{"formula": "NaSbBr6", "sg": "R-3, rhombohedral", "case": "(0001)-oriented surface", "xc": "band alignment in G0W0 (on r2SCAN's bands)", "E_vac − E_VBM at the G0W0 level [eV]": 8.82, "depth of the G0W0 quasiparticle conduction band edge below the vacuum level [eV]": 6.03}